Simulation summary

* an O vacancy with added N near the interface of amorphous SiO2 on amorphous InGaZnO4, 6.3 Å into the amorphous InGaZnO4 from interface 2: TASK (remark: one site in one model; a metastable level in HSE06; the same calculation in HSE06 missed its lab check) (+1/0) charge transition level above the a-InGaZnO4 VBM 1.13 eV, (0/-1) charge transition level above the a-InGaZnO4 VBM 1.31 eV
* Zn_Al near the a-Al2O3/a-InGaZnO4 interface, 2.0 Å from interface 2 in a-Al2O3, coordinated by 4 O: DFT-HSE06 (remark: one site in one model; a metastable level; involves a charge at which the stack's own anions bond to each other; not converged with the cell's size; this method missed its lab check) (+1/0) charge transition level above the a-InGaZnO4 VBM 1.15 eV, depth of the (+1/0) defect level below the conduction band edge of amorphous InGaZnO4 1.47 eV, (+1/0) charge transition level above the a-Al2O3 VBM 0.95 eV, depth of the (+1/0) defect level below the conduction band edge of amorphous Al2O3 4.49 eV